DFT results

Ni12P5 (I4/m) by r²SCAN, from the optical spectrum → plasma energy of the free electrons 3.18 eV